Computed values

Task: estimate the rev-vdW-DF2 result for the S in-diffusion saddle point for the mixed Al–Ru termination of RuAl(110) (1.3 sulfur atoms nm⁻², on the path linking the energetically preferred shallow (≤ 2.15 Å) and deeper (2.15–4.3 Å) subsurface positions) (remark: the saddle leads to a state with a displaced host atom).
Answer: vibrational frequency of S in the fixed host (lower of two modes across the path) 397 cm⁻¹ and vibrational frequency of S in the fixed host (higher of two modes across the path) 451 cm⁻¹